Calculated properties

With r2SCAN, we obtain for Ga2CuLiSe4 in I-4 a lattice parameter along the a axis of 5.702 angstrom and a lattice parameter c of 11.04 angstrom.